At the r2SCAN on HSE06 geometries level, a complex of a nitrogen dopant on an oxygen site and the hydrogen interstitial (N_O–H_i) in ferroelectric orthorhombic HfO2 (charge +1, spin 1/2, on the O site with 3 Hf at a mean 2.10 Å, about C1 symmetry, nucleus: O with 4 Hf at 2.12 to 2.31 Å, 2.56 Å from the atom with the most spin) (remark: this charge is never the stable one; the electron may be partly the host's own) shows an electric quadrupole interaction constant eQV_zz/h of O-17 of -1.01 MHz and a net spin within the atom's Voronoi cell of 0.032 electrons.
At the r2SCAN on HSE06 geometries level, a complex of a carbon dopant on an oxygen site and a hafnium dopant on an aluminum site (C_O–Hf_Al) in α-Al2O3 (charge 0, spin 1/2, about C1 symmetry, nucleus: O with 4 Al at 1.85 to 2.01 Å, 2.67 Å from the atom with the most spin) shows an electric quadrupole interaction constant eQV_zz/h of O-17 of 2.70 MHz and a net spin within the atom's Voronoi cell of 0.033 electrons.